Simulation summary

N12 gives Cd<sub>3</sub>GeN (Pm-3m) a density of electronic states g(E) within roughly 0.2 eV on either side of the Fermi level of 0.479 states/eV per atom.